Calculated properties

Within DFT (r2SCAN), SrSc2MgAu4 (R-3m) is found to have a spectral reflectance R(λ) at 450 nm of 46 %, a spectral reflectance R(λ) at 550 nm of 57 %, a spectral reflectance R(λ) at 633 nm of 65 % and a spectral reflectance R(λ) at 650 nm of 67 %.
Ba2Pd6As3 (P-62m) was studied in DFT (r2SCAN), where its spectral reflectance R(λ) at 450 nm equals 50 %, its spectral reflectance R(λ) at 550 nm equals 46 %, its spectral reflectance R(λ) at 633 nm equals 50 % and its spectral reflectance R(λ) at 650 nm equals 50 %.
Within DFT (r2SCAN), Hf4BiAsP2 (P-6m2) is found to have a spectral reflectance R(λ) at 450 nm of 45 %, a spectral reflectance R(λ) at 550 nm of 46 %, a spectral reflectance R(λ) at 633 nm of 47 % and a spectral reflectance R(λ) at 650 nm of 48 %.
BaPt2Ga4 (Immm) was studied in DFT (r2SCAN), where its spectral reflectance R(λ) at 450 nm equals 42 %, its spectral reflectance R(λ) at 550 nm equals 55 %, its spectral reflectance R(λ) at 633 nm equals 64 % and its spectral reflectance R(λ) at 650 nm equals 65 %.
Mg3Ag2Zn2P4 (P-3m1) was studied in DFT (r2SCAN), where its spectral reflectance R(λ) at 450 nm equals 46 %, its spectral reflectance R(λ) at 550 nm equals 42 %, its spectral reflectance R(λ) at 633 nm equals 39 % and its spectral reflectance R(λ) at 650 nm equals 39 %.
Within DFT (r2SCAN), TiTa2Nb3 (C2/m) is found to have a spectral reflectance R(λ) at 450 nm of 50 %, a spectral reflectance R(λ) at 550 nm of 46 %, a spectral reflectance R(λ) at 633 nm of 55 % and a spectral reflectance R(λ) at 650 nm of 59 %.
Within DFT (r2SCAN), La2CeYN4 (P2/m) is found to have a spectral reflectance R(λ) at 450 nm of 27 %, a spectral reflectance R(λ) at 550 nm of 26 %, a spectral reflectance R(λ) at 633 nm of 20 % and a spectral reflectance R(λ) at 650 nm of 18 %.
Ca4MgSn3 (I4/mcm) was studied in DFT (r2SCAN), where its spectral reflectance R(λ) at 450 nm equals 48 %, its spectral reflectance R(λ) at 550 nm equals 51 %, its spectral reflectance R(λ) at 633 nm equals 46 % and its spectral reflectance R(λ) at 650 nm equals 46 %.
Mg4Rh2Ag (R-3m) was studied in DFT (r2SCAN), where its spectral reflectance R(λ) at 450 nm equals 56 %, its spectral reflectance R(λ) at 550 nm equals 62 %, its spectral reflectance R(λ) at 633 nm equals 67 % and its spectral reflectance R(λ) at 650 nm equals 67 %.
Within DFT (r2SCAN), NdIr4B4 (P42/n) is found to have a spectral reflectance R(λ) at 450 nm of 45 %, a spectral reflectance R(λ) at 550 nm of 48 %, a spectral reflectance R(λ) at 633 nm of 48 % and a spectral reflectance R(λ) at 650 nm of 48 %.
Ti4InGeC2 (P-6m2) was studied in DFT (r2SCAN), where its spectral reflectance R(λ) at 450 nm equals 44 %, its spectral reflectance R(λ) at 550 nm equals 51 %, its spectral reflectance R(λ) at 633 nm equals 50 % and its spectral reflectance R(λ) at 650 nm equals 51 %.
Within DFT (r2SCAN), HfZrGe2Sb2 (P4mm) is found to have a spectral reflectance R(λ) at 450 nm of 52 %, a spectral reflectance R(λ) at 550 nm of 50 %, a spectral reflectance R(λ) at 633 nm of 50 % and a spectral reflectance R(λ) at 650 nm of 49 %.